First-principles data

According to r²SCAN, Cu3AsTe2Se2 (C2, no. 5) (remark: without LO-TO splitting) has a top zone-centre optical mode of 208 1/cm.